DFT results

r²SCAN+rVV10 run on K2O(110) [Fm-3m] deposited on BaS(100) [Fm-3m] finished: work of separation (WoS) = 0.450 J/m2, shortest interatomic distance across the interface = 2.55 Å, interfacial dipole shift = -1.97 eV
r²SCAN+rVV10 with HSE06 band edges run on Ni(111) [Fm-3m]/SrAgP(0001) [P6_3/mmc] contact (remark: this method failed a lab check: a barrier's change between two metals on one substrate) finished: n-type SBH = 0.847 eV, p-type SBH = 0.0959 eV
r²SCAN+rVV10 with HSE06 band edges run on Mg(0001) [P6_3/mmc]/ZnS(110) [F-43m] contact (remark: this method failed a lab check: a barrier's change between two metals on one substrate) finished: n-type SBH = 1.20 eV, p-type SBH = 2.21 eV [lab value: Mg on ZnS: Schottky barrier for electrons 0.82 eV (300 K, n-type, highest reported value)]
r²SCAN+rVV10 run on CsCl(110) [Pm-3m] deposited on Ca2SnO4(010) [Pbam] finished: work of separation (WoS) = 0.960 J/m2, shortest interatomic distance across the interface = 2.77 Å, interfacial dipole shift = -0.488 eV
r²SCAN+rVV10 with HSE06 band edges run on Fm-3m LiBr(100) on Pna21 CdP2(100) finished: valence band lineup (film measured from the substrate) = -2.09 eV, conduction band lineup (film measured from the substrate) = 1.92 eV
r²SCAN run on ZrTe (zirconium monotelluride) (#109) finished: K_0 = 102 GPa
r²SCAN run on RbScSiO4 (#82), (1 0 1) facet finished: surface energy per unit area = 0.7 J/m2
r²SCAN+rVV10 run on LaAlO3(110) [Pm-3m] deposited on PbSe(110) [Fm-3m] finished: work of separation (WoS) = 0.580 J/m2, shortest interatomic distance across the interface = 2.44 Å, interfacial dipole shift = 0.210 eV
r²SCAN+rVV10 run on Ag(100) [Fm-3m] deposited on Li3Sb(100) [Fm-3m], fit 3 (remark: this method failed a lab check: work of separation) finished: work of separation (WoS) = 1.17 J/m2
r²SCAN+rVV10 run on Sc(0001)–1L PtTe2 interface (remark: the sheet didn't stay whole) finished: unrelaxed work of separation W_sep = 2.17 J/m2, vertical distance between the monolayer and the surface = 2.35 Å, contact work function = 3.72 eV, VL shift on addition of the two-dimensional layer = 0.908 eV
r²SCAN run on Ti6Sn2N (Fm-3m) finished: maximum local moment m_max = 0.41 μB, magnetisation μ_0M = 0.00 T, absolute DOS spin polarization at E_F = 0.00 %, E(lowest non-FM order) − E(FM) = -11 meV per magnetic atom
r²SCAN+rVV10 with HSE06 band edges run on CdBr2(0001) [P6_3mc] [4H polytype]/SrBr2(100) [P4/n] heterojunction finished: valence band lineup (film measured from the substrate) = -1.27 eV, conduction band lineup (film measured from the substrate) = -2.89 eV
r²SCAN+rVV10 with HSE06 band edges run on CaS(100) [Fm-3m]/BaS3(100) [P-42_1m] heterojunction finished: valence band lineup (film measured from the substrate) = -0.137 eV, conduction band lineup (film measured from the substrate) = 0.807 eV
r²SCAN+rVV10 with HSE06 band edges run on InSe(0001) [P6_3/mmc]/CrCl3(0001) [R-3] heterojunction finished: valence band lineup (film measured from the substrate) = 2.74 eV, conduction band lineup (film measured from the substrate) = -0.0480 eV
r²SCAN+rVV10 run on Fm-3m LiF(100) on P4/nmm AgLaOS(001), fit 2 finished: shortest interatomic distance across the interface = 2.48 Å
r²SCAN+rVV10 run on SiO2(101) [P4_12_12] deposited on BN(0001) [P6_3/mmc] finished: work of separation (WoS) = 0.929 J/m2, shortest interatomic distance across the interface = 1.49 Å, interfacial dipole shift = 2.39 eV
r²SCAN run on In4GaN5 (#36) finished: volumetric mass density = 6.80 g/cc, formation energy ΔE_cp relative to the most competing phases = 16 meV/atom, cohesive energy = 3.83 eV atom⁻¹
r²SCAN+rVV10 with HSE06 band edges run on SrHCl(001) [P4/nmm]/CaS(100) [Fm-3m] heterojunction finished: valence band lineup (film measured from the substrate) = -0.766 eV, conduction band lineup (film measured from the substrate) = 0.880 eV
r²SCAN+rVV10 with HSE06 band edges run on Fm-3m Cu(110) on Pm-3m CsCl(110) (remark: this method failed a lab check: a barrier's change between two metals on one substrate) finished: n-type SBH = 2.42 eV, p-type SBH = 4.17 eV
r²SCAN run on Ti4Ni2O (R3m) finished: shear modulus = 82 GPa, elastic modulus (E) = 213 GPa [lab value: Ti4Ni2O (phase not stated): Young's modulus 261.9 GPa (reaction phase in brazed joint, nanoindentation)]
r²SCAN run on Hf7CuAl (#65) finished: mean atomic volume = 20 Å³ per atom
r²SCAN+rVV10 run on RuP2(001) [Pnnm] deposited on HfO2(111) [Fm-3m] finished: work of separation (WoS) = 1.24 J/m2, shortest interatomic distance across the interface = 1.71 Å, interfacial dipole shift = 0.776 eV
r²SCAN+rVV10 with HSE06 band edges run on Ni(111) in contact with BeO(11−20) finished: n-type SBH = 5.15 eV
HSE06+SOC run on In0.1875Ga0.8125As0.6875Sb0.3125/In0.25Al0.75As0.4375Sb0.5625 heterostructure, coherently strained to (001)-oriented InP finished: conduction band lineup (second layer measured from the first layer) = 0.705 eV, valence band lineup (first layer measured from the second layer) = 0.0769 eV, calculated E_g(first layer) = 0.569 eV, calculated E_g(second layer) = 1.35 eV
r²SCAN+rVV10 with HSE06 band edges run on Au(111) [Fm-3m]/PbI2(0001) [P6_3mc] [4H polytype] contact (remark: this method failed a lab check: a barrier's change between two metals on one substrate) finished: n-type SBH = 0.0708 eV, p-type SBH = 2.13 eV
r²SCAN+rVV10 run on WSSe/PtSeS bilayer finished: interlayer binding energy per unit area = 16.4 meV Å⁻², vertical distance between the layers = 3.44 Å, dipole-induced potential step at the interface = -0.161 eV
r²SCAN+rVV10 run on Fm-3m CdF2(110) on P212121 BaSiO3(001) finished: work of separation (WoS) = 1.18 J/m2, shortest interatomic distance across the interface = 2.16 Å, interfacial dipole shift = 0.606 eV
r²SCAN run on TiMoB4 (#191) finished: ΔH_f = -0.7 eV atom⁻¹
r²SCAN+rVV10 run on NbNi2Te3 homobilayer (remark: this method failed a lab check: work of separation) finished: reversible work of separation per unit interface area = 0.356 J/m2
r²SCAN+rVV10 run on ThIr5(0001) [P6/mmm] deposited on WSe2(0001) [P6_3/mmc] finished: shortest interatomic distance across the interface = 2.45 Å, interfacial dipole shift = 0.921 eV
r²SCAN+rVV10 run on CsY4Ni3C9 (#31), partner: Mg(0001) finished: work of adhesion to Mg(0001) (r2SCAN+rVV10) = 0.43 J/m2, wetting ratio W_ad/2γ with Mg(0001) (r²SCAN+rVV10) = 0.30, γ_int with Mg(0001) (r²SCAN+rVV10) = 0.57 J/m2
r²SCAN+rVV10 with HSE06 band edges run on Pt(111) [Fm-3m]/GaF3(0001) [R-3c] contact (remark: this method failed a lab check: a barrier's change between two metals on one substrate) finished: n-type SBH = 3.02 eV, p-type SBH = 4.74 eV